DFT results

crystal	case	theory	result
surface obtained by adding 0.8 HBr units per nm² to clean Si(100) with p(2×2) dimer buckling	recoil ejection of SiH from the surface, single 8.174 eV recoil event, entire SiH fragment knocked perpendicularly away from the surface, initially held by 3 Si–Si bonds with its Si atom 2.02 Å lower than the highest atom, lateral cell area 1.18 nm², 0 K	r2SCAN molecular dynamics	largest slab-atom displacement at the moment the ejected SiH comes clear 1.41 Å
H/Cu(111) at a coverage of 1.5 atoms/nm²	recoil ejection of CuH from the surface, 4.856 eV outward recoil normal to the surface applied to all of CuH including shared ligands, one trajectory, 9 Cu-Cu and 2 H-Cu bonds to the surface, Cu 0.96 Å below the highest atom, A = 0.66 nm², T = 0 K	r2SCAN molecular dynamics	largest slab-atom displacement at the moment the ejected CuH comes clear 0.19 Å
hydroxylated α-Al2O3(0001), with 5.1 terminal OH and 5.1 bridging OH per nm²	recoil ejection of OH from the surface, single trajectory, recoil energy 6.835 eV, whole OH group kicked along the outward surface normal, 1 O–Al bond to the surface, group's O atom 0.61 Å below the topmost atom, 1.37 nm² cell, 0 K	r2SCAN molecular dynamics	largest slab-atom displacement at the moment the ejected OH comes clear 0.36 Å